In2Au6Ni [C2/m, No. 12] was studied in r²SCAN, where its average Ni-site bond length (12 nearest neighbors) equals 2.873 angstrom.

Within r²SCAN, Ni4AuIn [C2/m] is found to have an average Ni-site bond length (12 nearest neighbors) of 2.645 angstrom.

Cu3Ag4Ni [C2/m, No. 12] was studied in r²SCAN, where its average Ni-site bond length (12 nearest neighbors) equals 2.727 angstrom.